Computed values

Q: What does HSE06 give for a freestanding sheet of lead tin oxide PbSn3O4 (remark: doubtful)?
A: The electron affinity is 2.61 eV.

Task: estimate the LDA result for a sheet of CdHgBr4 (on the lattice of CdHgCl4).
Answer: electron affinity 4.61 eV